DFT results

According to r2SCAN+rVV10, NeHg2Cl4 (space group I-4) has a magnetic moment of 0.00 μB per atom.
According to r²SCAN, Ba2Pd3O4Cl2 (space group I4/mmm) (remark: the magnetic order is undecided) has a magnetic moment of 0.04 μB per atom.
According to r2SCAN+rVV10, ordered KI0.8Br0.2 (space group C2/m) has a magnetic moment of 0.00 μB per atom.
According to GGA-PBE, Ba2Mn2NiSb4 (space group P4mm) has a magnetic moment of 0.00 μB per atom.
According to r²SCAN, CdGeAsP (space group I212121) has a magnetic moment of 0.00 μB per atom.
At the r²SCAN level, NiIrZnAl (space group R-3m) shows a magnetic moment of 0.00 μB per atom.
At the GGA-PBE level, antifluorite Be2B (space group Fm-3m) shows a magnetic moment of 0.00 μB per atom.
According to r²SCAN, Mn6Ru2Au (space group I4/mmm) has a magnetic moment of 0.00 μB per atom.
According to r²SCAN, Mg3Ti4Mo2N9 (space group I41/a) has a magnetic moment of 0.00 μB per atom.
According to r2SCAN+U, KLi2CrF6 (space group P4mm) has a magnetic moment of 0.00 μB per atom.
At the GGA-PBE level, Lu5Sc2Ir2S2 (space group Imm2) shows a magnetic moment of 0.00 μB per atom.
According to r²SCAN, Li8La2Mg9 (space group R-3m) has a magnetic moment of 0.00 μB per atom.